Computed values

Compound	Space group	System	Functional	Remark	Result
uncovered (100) face of copper	-	surface Cu atom (bonded to 8 Cu, and to O of the adsorbate; level with the adsorbate-free surface's top heavy atom; one of 4 alike) beside the adsorbed product of the step H2O → OH* + H* (H2O dissociates at a bond to H), coverage 0.99 per nm²	r2SCAN on r2SCAN+rVV10 geometries	the product may have lower forms	ground-state Bader charge of Cu 0.15 e; QTAIM charge of Cu in the presence of the core hole, including the hole's charge 0.63 e
rutile TiO2	-	substitutional osmium impurity at the titanium site, charge +2, spin 1, about C2h symmetry, nucleus: Ti with 6 O at 1.90 to 2.10 Å, 3.65 Å from the atom with the most spin, mean of 2 alike	r2SCAN on HSE06 geometries	-	spin density integrated over the atom's Voronoi cell 0.013 electrons
O-vacancy defect near the interface between GeO2 and Ge(001)	-	4.8 Å into the amorphous GeO2 from interface 1, at a site bonded to 2 Ge, Fermi level at the VBM of Ge, against O2 molecules	HISS	one site in one model; not converged with the cell's size; not checked against measurements	formation energy (q = +2) 5.36 eV
vdW bilayer of In2S3 with α-In2Se3-type layers stacked AbBcA BaCcB and their four-coordinate sides pointing away from each other	-	under a vertical pressure of 8 GPa, sites lettered from the bottom, anions in capitals	rev-vdW-DF2	not checked against measurements; a layer's own planes slip at some shifts, so it may keep its form only by symmetry	valence-band maximum (VBM) vs. vacuum above the slab -5.027 eV; CBM energy referenced to the top-surface vacuum level -4.645 eV
a-GaZnO (Ga:Zn = 1:1)	-	O atom (neighbours Zn at 1.89 Å (which has 4 O), Zn at 1.91 Å (4 O), Zn at 2.01 Å (4 O), Zn at 2.03 Å (4 O)), defect-free, quenched sample 3, 1 eV broadening, energy scale calibrated to ZnO's measured peak	r2SCAN with a full core hole	such values missed their lab check; a learned potential made the glass	O K-edge XANES onset energy at σ = 0.25 Mb 532.08 eV; O K-edge XAS centroid (528–548 eV) 538.69 eV; energy of the 1st of 2 peaks in the oxygen K-edge X-ray absorption spectrum 534.2 eV; energy position of oxygen K-edge XANES peak 2 of 2 536.7 eV
bilayer of α-In2Se3-type In2Te3 (fourfold side down) in AbBcA BaAcB stacking	-	sites lettered from the bottom, anions in capitals	rev-vdW-DF2	not checked against measurements; rough, as the gap is nearly or fully closed; a layer's own planes slip at some shifts, so it may keep its form only by symmetry	potential step (top vacuum minus bottom vacuum) -1356.0 mV; rigid-layer shear mode frequency 11.2 cm-1; rigid-layer breathing mode frequency 18.6 cm-1
third transition state in the aqueous cleavage of the Ge-Ge bond of Ge(GeH3)(OH)2-GeH3 (a cluster model of germanium) by OH⁻	-	no further explicit waters, etchant at 1 mol/L, associative path; at this point: H transfer	B3LYP-D4/C-PCM	-	Ge–Ge distance to the leaving group 4.097 angstrom; imag. freq. (abs. value) 1319 cm-1
Ca on Ga's site with added H near the interface of Si3N4 on the polar faces of GaN	-	3.0 Å into the GaN from interface 1, the Ga face, (0001), of GaN against Si3N4	HSE	one site in one model; shallow levels aren't counted; its depth differs with its charge	lowest-energy charge state over the entire GaN bandgap 0.00 e
the gas-phase protolysis IrHF5 + H2 → IrH2F4 + HF	-	-	transition-state theory with Eckart tunneling on PBE0-D3(BJ)//ωB97X-D3(BJ)	the same calculation in ωB97M-V missed its lab check on rates; one step's saddle wasn't found in DFT; needs a change of spin, so may be far slower; a far lower saddle may exist; a path in another spin may be far faster; strong spin-orbit coupling is left out	log10 of the high-pressure-limit rate constant (cm³ molecule⁻¹ s⁻¹) at 100 °C for the doublet pathway -32.3; log10 of the high-pressure-limit rate constant (cm³ molecule⁻¹ s⁻¹) at 200 °C for the doublet pathway -28.2; log10 of the high-pressure-limit rate constant (cm³ molecule⁻¹ s⁻¹) at 300 °C for the doublet pathway -25.3; log10 of the high-pressure-limit rate constant (cm³ molecule⁻¹ s⁻¹) at 400 °C for the doublet pathway -23.2
ScAl	#221	sulfur in an interstitial position, under 1 bar of S2, if no compound forms	r²SCAN	not checked against measurements; beyond the dilute limit, so only a formal value	log10 of the sulfur solubility (atoms per host atom) at 100 °C 8.9; log10 of the sulfur solubility (atoms per host atom) at 400 °C 2.7; log10 of the sulfur solubility (atoms per host atom) at 800 °C -0.1
Si(100)-(2×1) with the dangling bond of every dimer atom saturated by one F	-	C atom (in C4H10Al; bonded to 3 H and C; one of 2 alike) of reacted AlEt3 (split into C4H10AlF (with F from the slab, on F) and C2H5 (on Si)), coverage 0.85 per nm²	HSE06 ΔSCF on r2SCAN+rVV10 geometries	not checked against measurements; other products may be lower	ΔE_B(C 1s) relative to C bound to 3 H and C in the free Al(C2H5)3 molecule -0.24 eV
O-vacancy defect near the HfO2(100) (orthorhombic)/SiO2 (amorphous) interface	-	4.5 Å into the orthorhombic HfO2 from interface 2, at a site bonded to 3 Hf	HSE	one site in one model	net spin moment of the cell at charge -1 1 Bohr magnetons; shortest Hf-Hf distance across the vacancy in charge state -1 3.39 angstrom; Hirshfeld spin on the main spin-bearing atom, Hf, q = -1 0.27 Bohr magnetons
GaN(10-10), with one NH2 on each top Ga and one H on each top N	-	reaction N-Ga(NMe2)2* + NH3 → N-Ga(NH2)(NMe2)* + HNMe2 (co-reactant's ligand exchange; following N-H* + Ga(NMe2)3 → N-Ga(NMe2)2* + HNMe2; the grafted Ga is bonded to one NH and one NH2 of the surface), 0.99 nm² cell	transition-state theory on HSE06-D3(BJ)//r2SCAN+rVV10	r2SCAN+rVV10 missed its lab check on barriers; a higher saddle may lie on the way; the products lie above the transition state	base-10 logarithm of the forward reaction rate (s⁻¹ per vacant site) for the gaseous reactant at 1 Torr and 100 °C 0.3; base-10 logarithm of the forward reaction rate (s⁻¹ per vacant site) for the gaseous reactant at 1 Torr and 200 °C 0.7; base-10 logarithm of the forward reaction rate (s⁻¹ per vacant site) for the gaseous reactant at 1 Torr and 300 °C 1.0; base-10 logarithm of the forward reaction rate (s⁻¹ per vacant site) for the gaseous reactant at 1 Torr and 400 °C 1.2; common logarithm of the rate coefficient in s⁻¹ for reaction from the adsorbed state at T = 100 °C 2.7; common logarithm of the rate coefficient in s⁻¹ for reaction from the adsorbed state at T = 200 °C 4.7
reaction Ru(C6H6)(chd)* → Ru(chd)* + C6H6* on Ru(10-15) precovered with 5.9 O per nm²	-	1.69 nm² cell, chd: 1,3-cyclohexadiene	rev-vdW-DF2	this method missed its lab check on clean surfaces' barriers; the layer rearranges into a higher form than its reference, and a lower one may exist; the search may have missed a lower arrangement of the layer	apparent activation energy relative to the gas-phase reactant -2.93 eV
amorphous In-Ga-Zn-O (In:Ga:Zn = 3:1:1)	-	In atom (bonded to 4 O and 1 H; to 5 O without the defect; 2.09 Å from the defect) at an O vacancy holding one H (charge +1; as H on metal; the missing O was bonded to 3 In and 1 Zn; nearest metals In at 2.1 Å, In at 2.2 Å, Zn at 2.2 Å, In at 2.4 Å and Ga at 2.9 Å)	LAK on r2SCAN geometries	such values missed their lab check, which had only other elements; a learned potential made the glass	¹¹⁵In quadrupolar coupling constant C_Q -131 MHz
shorted capacitor of wurtzite Al0.67Sc0.33N (0001) on Pt(111) and under W-ended WN(0001)	-	8 cation planes thick, ordered alloy with zigzag chains of the rarer cation, fcc Pt and NiAs-type WN strained to fit the film, abrupt single-domain model, polarized away from the top interface, at the interface that the polarization points toward	r2SCAN+rVV10	not checked against measurements	area-normalised count of contacts from film aluminum to electrode platinum 10.9 per nm²; min. contact length (film Al to electrode Pt) 2.51 angstrom; average length of interfacial contacts between Al atoms of the film and Pt atoms of the electrode 2.71 angstrom; area-normalised count of contacts from film scandium to electrode platinum 14.5 per nm²; min. contact length (film Sc to electrode Pt) 2.68 angstrom; average length of interfacial contacts between Sc atoms of the film and Pt atoms of the electrode 3.11 angstrom
hydroxylated monoclinic HfO2(001), with 7.6 bridging OH per nm²	-	band of the bend of OH bonded to two Hf (the 4th highest in wavenumber of 4 such; one mode per cell) at the reacting site after the step O-H* + MoO2Cl2 → O-MoO2Cl* + HCl, 1.1 nm² cell	r2SCAN+rVV10	such values missed their lab check in r2SCAN+rVV10; the product may have lower forms	band position (harmonic approximation) 670 cm-1; harmonic band position after H → D exchange 527 cm-1
alpha-Al2O3	-	pair made of a substitutional lanthanum impurity at the aluminum site and the oxygen vacancy, charge +1, spin 1/2, about C1 symmetry, nucleus: Al with 5 O at 1.74 to 1.98 Å, 3.86 Å from the atom with the most spin	PBEsol on HSE06 geometries	the isotropic part lacks core polarization	isotropic ²⁷Al HFCC 34.3 MHz; ²⁷Al anisotropic hyperfine constant b (A∥ = a + 2b) 4.29 MHz
CuAu-ordered Ga0.5Al0.5As	-	substitutional rhodium impurity at the aluminum site, an ordered alloy, with the pure elements as reservoirs	HSE	a hybrid suits this metal reservoir poorly; not checked against measurements	defect formation enthalpy with the Fermi energy at midgap 2.06 eV; energetically most favorable charge state, Fermi level halfway between VBM and CBM -1 e; formation energy at the VBM for charge state +2 1.53 eV; formation energy at the VBM for charge state +1 1.67 eV; formation energy at the VBM for charge state 0 2.13 eV; formation energy at the VBM for charge state -1 2.99 eV
interstitial O near the interface of HfO2/SiO2 on Si(001)	-	2.0 Å into the amorphous SiO2 from interface 2, the first interface of SiO2 with HfO2, bonded to 2 Hf + 1 Si at charge -2	TASK	one site in one model; shallow levels aren't counted; the defect moves or rebonds away from this site	equilibrium charge state for any Fermi level position in the Si gap -2 e
single Ge atom adsorbed on Pd(100)	-	-	transition-state theory on r2SCAN+rVV10 with PBEsol's prefactor	this method missed its lab check on barriers; the slab's magnetism may be an artefact; the prefactor is assumed, and may be tenfold off	adatom-surface atom exchange rate per path at 25 °C 0.79 s⁻¹; adatom-surface atom exchange rate per path at 100 °C 290 s⁻¹; adatom-surface atom exchange rate per path at 250 °C 250000 s⁻¹; adatom-surface atom exchange rate per path at 400 °C 1e+07 s⁻¹
aniline adsorbed on α-quartz SiO2(0001) with 9.7 F per nm²	-	coverage 0.70 per nm², intact	ωB97M-V//r2SCAN+rVV10	not checked against measurements	adsorption energy, defined as E(adsorbate/surface) − E(surface) − E(free adsorbate) -0.63 eV
free-standing (101) slab of tetragonal (P42/nmc) Hf0.5Zr0.5O2 with 6 cation layers	-	indexed on a 3.6 × 3.6 × 5.2 Å cell, Hf and Zr in alternate planes, bare, doped with 2 In for Hf and 1 O vacancy per 45 Å² cell, dopants in the outermost cation layer	PBEsol on r2SCAN+rVV10 geometries	the same calculation in r2SCAN+rVV10 missed its lab check; includes the doped film's leaving its phase; the doped film is only metastable with the dopants in the middle; includes a rearrangement of a face with the dopants in the middle	segregation energy of indium relative to the middle of the film, negative if favourable -0.852 eV per In
interstitial H defect in the near-interface region of an amorphous Al2O3/bixbyite In2O3(001) stack	-	2.1 Å into the bixbyite In2O3 from interface 1, bonded to 1 O at charge +1, bonded to 1 In at charge -1	HISS	one site in one model; one charge is only metastable; its depth differs with its charge; the same calculation in HSE06 missed its lab check	(+1/0) charge-transition level measured from the valence-band top of bixbyite In2O3 6.08 eV
In2SeTe2 monolayer, α-In2Se3 structure, tellurium-indium-selenium-indium-tellurium from the bottom	-	relaxed from a polar start, fourfold metal below and sixfold above	GGA-PBEsol	not checked against measurements	valence-band maximum (VBM) vs. vacuum above the slab -5.604 eV; CBM energy referenced to the top-surface vacuum level -4.713 eV
a-InZnO (In:Zn = 1:2)	-	Zn atom (bonded to 5 O; 3.78 Å from the defect) at an O vacancy holding one H (charge +1; as H on metal; the missing O was bonded to 2 In and 2 Zn; nearest metals Zn at 2.0 Å, In at 2.1 Å, Zn at 2.1 Å, In at 2.5 Å and Zn at 2.9 Å)	HSE06 on r2SCAN geometries	such values missed their lab check; a learned potential made the glass	⁶⁷Zn NMR quadrupolar coupling parameter C_Q 18.3 MHz
MoSi2	#139	vacancy-assisted yttrium migration, on Mo's site, paired with a vacancy of Mo, rich limits set by the pure elements or spontaneous vacancies, ignoring other compounds	r²SCAN	this method missed its lab check; may not be converged with the cell's size; an upper bound; diffusion in real samples may be far faster	Q with thermal equilibrium vacancies (Mo-rich limit) 9.06 eV; Q with thermal equilibrium vacancies (Si-rich limit) 7.65 eV
4H-SiC(11-20) with 1.9 Cl per nm² adsorbed onto the initially bare surface	-	1.07 nm² cell	r2SCAN+rVV10	from a provisional projection	mean ICOHP for Cl-Si pairs where the added Cl binds to 1 Si -7.51 eV; average covalent bond order ICOBI between Cl and Si for newly added Cl bonded to 1 Si 0.87
wurtzite AlN	P63mc	Ta on Al's site, charge 0, spin 1, about C3v symmetry, nucleus: Ta with 5 N at 2.04 to 2.65 Å, part of the defect and with the most spin	r2SCAN on HSE06 geometries	-	spin density integrated over the atom's Voronoi cell 1.275 electrons
N on O's site in amorphous In-Ga oxide (In:Ga = 1:5)	-	at an O site originally bonded to Ga at 1.84 Å, Ga at 1.90 Å, Ga at 1.98 Å	DD-PBE0	a learned potential made the glass; not checked against measurements, and a related check on crystals missed; one site in one model; includes a lasting rearrangement of the glass	O-vacancy filling reaction energy vs. ½N2 (q_empty = +2, q_filled = -1, E_F at CBM, favorable below zero) -1.35 eV
elementary step SiH3Cl(ads) → SiH3(ads) + Cl(ads) on NiSi(111) terminated by both Ni and Si, at a 1-dimethylamino-2-propoxide precoverage of 1.9 nm⁻²	-	1.54 nm² cell, dmap: 1-dimethylamino-2-propoxide	r2SCAN+rVV10//rev-vdW-DF2	not checked against measurements; the layer has a lower arrangement that the search missed	ΔE_r (each adsorbed species calculated separately) -1.15 eV
Ta-substituted C54-TiSi2(131) (one Ti site, 4.6 Å below the Si/Ti-terminated surface)	-	axes a < b < c	rev-vdW-DF2	-	vertical position of Ta above the clean surface's outermost atoms -4.58 angstrom; Ta offset from the lattice site 0.01 angstrom; nearest Ta–Si separation 2.58 angstrom; nearest Ta–Ti separation 3.19 angstrom; net charge on tantalum (Bader partitioning) 0.74 e; maximal displacement magnitude among host atoms 0.06 angstrom